DFT results

| crystal | system | functional | remark | vibrational frequency of Cl in the fixed host (lowest of three modes) [cm⁻¹] | vibrational frequency of Cl in the fixed host (middle of three modes) [cm⁻¹] | vibrational frequency of Cl in the fixed host (highest of three modes) [cm⁻¹] |
|---|---|---|---|---|---|---|
| subsurface interstitial Cl under the Si-terminated CoSi2(111) surface | 2.0 Cl atoms/nm², most stable site 2.58 to 5.16 Å deep | rev-vdW-DF2 | a whole plane shifted sideways, so it may depend on the slab's size | 183 | 365 | 418 |
| an extra Cl atom in amorphous WN | in one cell, at the most stable site, with nearby atoms W 2.40, W 2.40, N 2.52, N 2.68, W 3.05 Å away | r2SCAN meta-GGA | a most stable site has a host atom moved to another place, and a lower one may have been missed; a learned potential made the glass | 173 | 261 | 401 |
| subsurface Cl_i beneath Ni/Si-terminated NiSi(010) | axes b < a < c, 1.7 Cl atoms/nm², most stable site 2.15 to 4.3 Å deep | rev-vdW-DF2 | a host atom moved far off its site; metastable, as a structure with a displaced host atom lies over 1 eV lower | 162 | 313 | 359 |
| excess chlorine atom in a-Ti₄₂Si₈N₅₀ | in one cell, at the highest saddle of the easiest endless path, with nearby atoms Ti 2.24, Ti 2.37, Si 2.44, Ti 2.47, N 2.57 Å away | r2SCAN meta-GGA | a learned potential made the glass; no mode is imaginary here, as the unstable one also moves the host | 79 | 297 | 416 |